According to MS1, Be₂Mg₂SeTe₃ in R3m has a heat of formation of -0.76 eV per atom.

According to DFT (PBEsol), CHfN₃Nb₃ in P4mm has a heat of formation of -1.21 eV per atom.